formula, symmetry, method, electronic density of states near the Fermi level (within about 0.4 eV) [states/eV per atom]
VIr, C2/m, r2SCAN+rVV10, 1.012